Simulation summary

| compound | case | functional | remark | result |
|---|---|---|---|---|
| a-HfO2 with an OH site density of 6.7 sites/nm² | reaction [C4H10O3Si]H* + HfCl4 → [C4H10O3Si]HfCl3* + HCl at a full inhibitor layer of butyltrihydroxysilane (bound by Si(nBu)(OH)3 + OH* → SiC4H11O3* + H2O; 4.2 per nm²), lateral cell area 1.19 nm², under 10 Pa of gas | transition-state theory on optB88-vdW//r2SCAN+rVV10 | not checked against measurements; from a constrained structure, not a true saddle; one patch of a glass that a learned potential made; the products lie above the transition state; the reference layer relaxed to a lower form; with estimated vibrations | log10 of the rate constant of the reaction from the adsorbed state in s⁻¹ (250 °C) 6.1; log10 of the reaction probability per collision (250 °C) -4.9 |
| clean (110) facet of W | tetrakis(dimethylamido)hafnium adsorbed on a full inhibitor layer of tris(dimethylamino)(methyl)silane (bound by SiMe(NMe2)3 → SiC5H15N2* + C2H6N*; 1.3 per nm²), less one molecule per cell,, lateral cell area 1.48 nm², under 10 Pa of gas | transition-state theory on rev-vdW-DF2//r2SCAN+rVV10 | not checked against measurements; with estimated vibrations | log10 of the equilibrium fractional coverage by the intact molecule, ignoring reactions (250 °C) -2.9 |
| clean (0001) facet of Ru | reaction MoO2Cl2 → MoOCl2* + O* at a full inhibitor layer of butylphosphonic acid (bound by BuPO3H2 → PC4H10O3* + ½ H2; 5.7 per nm²), lateral cell area 1.57 nm², under 10 Pa of gas | transition-state theory on rev-vdW-DF2//r2SCAN+rVV10 | not checked against measurements; a higher saddle may lie on the way; an inhibitor lifts off the surface, over an unknown barrier; from a constrained structure, not a true saddle; includes a rearrangement of the surface; other bonds change too; the adsorbed precursor is ionized, so this holds only at about one per cell; the inhibitors move aside, over an unknown barrier; the reference layer relaxed to a lower form; the top may be a constrained point on the way into the layer; with estimated vibrations | log10 of the rate constant of the reaction from the adsorbed state in s⁻¹ (400 °C) -3.0 |
| amorphous SiO2 after drying, with exposed, strained Si and a free OH coverage of 1.4 per nm² | reaction Ru(EtCp)2 → RuC14H17* + H* (Ru(EtCp)2 = bis(ethylcyclopentadienyl)ruthenium) at a full inhibitor layer of butanethiol (bound by BuSH → C4H9S* + H*; 0.7 per nm²), lateral cell area 1.45 nm², under 10 Pa of gas | transition-state theory on r2SCAN+rVV10 | not checked against measurements; from a constrained structure, not a true saddle; one patch of a glass that a learned potential made; the slab has a lower form; with estimated vibrations | Arrhenius activation energy of the reaction from the adsorbed state (250 °C) 2.04 eV; log10 of the prefactor of the reaction from the adsorbed state in s⁻¹ (250 °C) 11.1; log10 of the rate constant of the reaction from the adsorbed state in s⁻¹ (250 °C) -8.6; log10 of the reverse rate constant in s⁻¹ (250 °C) 2.9; log10 of the forward rate per site in s⁻¹, ignoring the reverse reaction (250 °C) -14.3 |
| TiN(100) (clean surface) | reaction [C12H28NSi]* + Ru(EtCp)2 → EtCp* + [C12H28NSi]Ru(EtCp)* (Ru(EtCp)2 = bis(ethylcyclopentadienyl)ruthenium) at a full inhibitor layer of (dimethylamino)dimethyl(octyl)silane (bound by SiMe2(nOct)(NMe2) → SiC12H28N* + ½ H2; 1.1 per nm²), less one molecule per cell,, 1.78 nm² periodic slab model | rev-vdW-DF2//r2SCAN+rVV10 | not checked against measurements; from a constrained structure, not a true saddle; its electronic state is in doubt | transition-state energy (relative to the separated reactants) 4.14 eV; activation barrier (from the adsorbed state) 5.23 eV |
| clean (111) facet of Cu | reaction Ru(tmm)(CO)3 → Ru(CO)3* + tmm* (Ru(tmm)(CO)3 = tricarbonyl(trimethylenemethane)ruthenium), lateral cell area 0.88 nm², under 10 Pa of gas | transition-state theory on r2SCAN+rVV10 | this method missed its lab check on sticking probabilities; a lower, reacted state exists; crowded by its periodic images; the product can fall back, so it assumes a further step that takes 1 s; the saddle covers only part of the step; the saddle may be that of another motion; with estimated vibrations | log10 of the net rate per site in s⁻¹, ignoring competing reactions (150 °C) 4.2; log10 of the net rate per site in s⁻¹, ignoring competing reactions (250 °C) 2.6; log10 of the net rate per site in s⁻¹, ignoring competing reactions (350 °C) 0.1; log10 of the net rate per site in s⁻¹, ignoring competing reactions (450 °C) -1.7 |